First-principles data

* hexagonal Ge5Si [#189]: HSE06 hybrid DFT volume 22.4 Å³ per atom
* tetragonal Ag4Zr [#87]: r2SCAN meta-GGA volume 18.0 Å³ per atom
* tetragonal AuCrHfSi2 [#119]: PET-OMat-S (machine-learned potential) volume 16.0 Å³ per atom
* PdCo2AuIn6 [Pm]: r2SCAN meta-GGA volume 19.2 Å³ per atom